Computed values

Within r2SCAN+rVV10, Al<sub>4</sub>CuCoTi<sub>2</sub> (R-3m) is found to have an electronic density of states near the Fermi level (within about 0.4 eV) of 0.754 states/eV per atom.
Within HLE17, Mo substituting for P in CuPN2 (I-42d) (25% Mo) (remark: doubtful: differences from other cells or methods may come from unequal k-meshes, smearings or other settings) is found to have a highest spin magnetic moment among all atomic sites of 0.983 Bohr magnetons.
The (11-20) surface of Ba2Rh (P-3m1) (6.6 Å film) was studied in DFT-HSE06, where its computed energy band gap equals 0.0 eV.
Within r2SCAN-L, La<sub>2</sub>CuO<sub>4</sub> (lanthanum cuprate) (Cmce) is found to have an electronic density of states near the Fermi level (within about 0.4 eV) of 0.146 states/eV per atom.
Within DFT-r2SCAN, a sheet of 1T-HfSe2 (P-3m1) (2 layers) is found to have a conduction band minimum below the vacuum level of 5.0 eV.
A neutral oxygen vacancy (VO) (site 3 of 3) in Sn<sub>2</sub>BaO<sub>3</sub> (Pca2<sub>1</sub>) (supercell of 24 atoms) was studied in DFT-r2SCAN, where its computed largest energy gap near the Fermi level equals 1.020 eV and its computed HOMO-LUMO gap equals 1.020 eV.
The (0 1 0) face of Pt<sub>5</sub>Rh<sub>6</sub>Ta (Cmmm) (slab thickness = 11.6 Å) was studied in DFT-PBEsol, where its workfunction equals 5.3 eV.
A two-dimensional crystal of GaSF (R3m) (1-layer-thick film) was studied in rVV10 (remark: doubtful), where its ionisation energy equals 7.1 eV.
Within BEEF-vdW, the (0 0 1) face of ThPo<sub>2</sub>Br<sub>2</sub> (C2/m) (slab thickness = 6.7 Å) is found to have an ionisation energy of 5.3 eV.
Within DFT-r2SCAN, Ag5Al7 (P2/m) is found to have a unit-cell edge length a of 5.773 Å, a b-axis lattice constant of 3.961 Å and a cell parameter along the c axis of 9.065 Å.
The (010) surface of CdSnAsSb (Cc) (9.0 Å film) was studied in DFT-r2SCAN, where its conduction band minimum below the vacuum level equals 4.3 eV.
Within DFT-PBEsol, a neutral iodine vacancy (VI) in Ra<sub>2</sub>AsI (R-3m) (supercell of 28 atoms) (remark: doubtful: the moment doesn't fit the electron count, so bands are partly filled on this k-mesh) is found to have a computed largest energy gap near the Fermi level of 0.573 eV and a computed HOMO-LUMO gap of 0.000 eV.